* Ti-substituted Pca2₁ Hf₀.₅Zr₀.₅O₂, 6.25% of cation sites, (001) film, εxx = εyy = -3%, single SQS cell (Hf₁₅Zr₁₅Ti₂O₆₄): PBEsol (remark: not checked against measurements) calculated band gap (counting any defect levels) 3.04 eV
* NaCl-type AlN with calcium substituting for 4.17% of the cations and oxygen for 4.17% of the anions, stress-free, Al₄₆Ca₂N₄₆O₂ SQS supercell, one configuration: HSE06 on r2SCAN+rVV10 geometries (remark: this method missed its lab check) calculated band gap (counting any defect levels) 5.68 eV
* O-substituted wurtzite Al₀.₇₅Sc₀.₂₅N (anion-site fraction 12.5%) with compensating cation vacancies (cation-site fraction 4.17%), stress-free, Al₃₄Sc₁₂N₄₂O₆ SQS supercell, one configuration: HSE06 (remark: this method missed its lab check) calculated band gap (counting any defect levels) 4.21 eV
* antipolar orthorhombic (Pbca) Hf₀.₅Zr₀.₅O₂ doped with 6.25 cat.% Y, charge-compensated by oxygen vacancies on 1.56% of the O sites, epitaxially strained to the (111) plane of the polar phase at +3% biaxial strain, in its own lowest-energy orientation, single Hf₁₅Zr₁₅Y₂O₆₃ SQS: LDA (remark: not checked against measurements) calculated band gap (counting any defect levels) 3.63 eV
* tetragonal (P42/nmc) ZrO2 with Pb on 3.12% of the cation sites and compensating vacancies on 1.56% of the O sites, stress-free, one quasi-random Zr31PbO63 cell: HSE06 on r2SCAN+rVV10 geometries (remark: not checked against measurements) calculated band gap (counting any defect levels) 4.33 eV
* 4-layer stack of H-MoTe2 in AbA BcB CaC AcA stacking, site order: bottom to top, uppercase = anion: HSE06 on r2SCAN+rVV10 geometries (remark: not checked against measurements) calculated band gap 1.34 eV
* a (001) superlattice of rutile TiO2 and SnO2, 7 and 1 cation planes in turn, stress-free, space group Pmna: LDA (remark: not checked against measurements) calculated band gap 1.85 eV
* tetragonal (P42/nmc) Hf₀.₅Zr₀.₅O₂ doped with Ge on 6.25% of the cation sites, plus uncompensated vacancies on 3.12% of the O sites, stress-free, Hf₁₅Zr₁₅Ge₂O₆₂ SQS supercell, one configuration: HSE06 (remark: not checked against measurements; the tetragonal cell is distorted, and is tetragonal only on average) calculated band gap (counting any defect levels) 3.98 eV
* wurtzite polymorph of AlN, stress-free, uniform polarization reversal through the layered hexagonal structure: HSE06 on r2SCAN+rVV10 geometries calculated band gap (at the transition state) 4.67 eV
* P21/c monoclinic phase of Hf₀.₅Zr₀.₅O₂ with Mg dopants at 3.12% of cation sites and charge-neutralizing O vacancies at 1.56% of sites, epitaxially strained to the (111) plane of the polar phase at -1% biaxial strain, in its own lowest-energy orientation, single Zr₁₆Hf₁₅MgO₆₃ SQS: PBEsol (remark: not checked against measurements; the monoclinic phase is strongly distorted) calculated band gap (counting any defect levels) 3.94 eV
* polar orthorhombic (Pca21) Hf₀.₅Zr₀.₅O₂ with Lu on 12.5% of the cation sites and Ta on 12.5% of the cation sites, stress-free, Hf₁₂Zr₁₂Lu₄Ta₄O₆₄ SQS supercell, one configuration: HSE06 on r2SCAN+rVV10 geometries (remark: not checked against measurements) calculated band gap (counting any defect levels) 5.20 eV
* vdW bilayer with a WSe₂ lower layer and a MoSSe upper layer (inner Se, central Mo, outer S) stacked AbA CaC, stacking notation starts at the bottom, capitals mark anions, common in-plane lattice imposed on the layers: rev-vdW-DF2 with spin-orbit coupling (remark: not checked against measurements) calculated band gap 1.02 eV